Within r²SCAN+rVV10, one N2 molecule in hydrogenated amorphous silicon carbonitride (SiCN:H) with 39% H (modelled as Si36N22C28H54) (at one cell's lowest site, centred 2.2 Å from the nearest atom of the undisturbed glass, closest contact N to H 2.47 Å, at rest) (remark: the glass is a bond-switching model) is found to have a maximum guest harmonic frequency in the frozen-host approximation of 2490 cm-1, a 2nd highest harmonic normal-mode frequency of the gas species with the glass network fixed of 170 cm-1, a 3rd highest harmonic vibrational wavenumber of the guest in the rigid glass of 130 cm-1, a guest harm. vib. freq. (4th highest, glass fixed) of 100 cm-1, a guest harm. vib. freq. (5th highest, glass fixed) of 80 cm-1 and a guest harm. vib. freq. (6th highest, glass fixed) of 70 cm-1.